First-principles data

wurtzite gallium(III) nitride, Zn–Al defect pair (Zn_{Ga}–Al_{Ga}), charge 0, spin 1/2, about C1 symmetry, nucleus: Ga with 4 N at 1.93 to 1.96 Å, 1.95 Å from the atom with the most spin, the 2nd highest in isotropic coupling's size of 3 such / DD-PBE0 on HSE06 geometries (remark: the isotropic part lacks core polarization) / A_iso(⁶⁹Ga): -82.0 MHz / dipolar hyperfine coupling T(⁶⁹Ga) (A∥ = A_iso + 2T): 1.69 MHz
β-Ga2O3 (C2/m), Ca on Ga's site next to Cl on O's site, charge +1, spin 1/2, on the O site with 3 Ga at a mean 1.91 Å and the Ga site with 6 O at a mean 2.00 Å, about C1 symmetry, nucleus: Ga with 6 O at 1.92 to 2.07 Å, 2.07 Å from the atom with the most spin / HSE06 (remark: the isotropic part lacks core polarization) / A_iso(⁶⁹Ga): -46.2 MHz / dipolar hyperfine coupling T(⁶⁹Ga) (A∥ = A_iso + 2T): -0.60 MHz
zinc-blende gallium(III) arsenide, Fe interstitial (Fe_{i}), charge +1, spin 3/2, about C3v symmetry, nucleus: Ga with 4 As at 2.41 to 2.53 Å and 1 Fe at 2.56 Å, 2.56 Å from the atom with the most spin, mean of 3 alike / HSE06 (remark: the isotropic part lacks core polarization) / A_iso(⁶⁹Ga): -14.0 MHz / dipolar hyperfine coupling T(⁶⁹Ga) (A∥ = A_iso + 2T): -1.25 MHz
zinc-blende gallium(III) phosphide (F-43m), H–Zn defect pair (H_{i}–Zn_{Ga}), charge -1, spin 1/2, about Cs symmetry, nucleus: Ga with 4 P at 2.37 to 2.58 Å, with the most spin / DD-PBE0 on HSE06 geometries (remark: this charge is never the stable one; the isotropic part lacks core polarization) / A_iso(⁶⁹Ga): 1625 MHz / dipolar hyperfine coupling T(⁶⁹Ga) (A∥ = A_iso + 2T): 55.3 MHz